{"formula": "Cd5Mn3Se4Te4", "sg": "R3m", "xc": "PBEsol", "remark": "not the ground state", "net spin moment [μB per atom]": 0.93}
{"formula": "Ni4Ru3Co", "sg": "P4/mmm", "case": "constrained to the CoPt3Ni4 lattice", "xc": "r2SCAN", "net spin moment [μB per atom]": 0.73}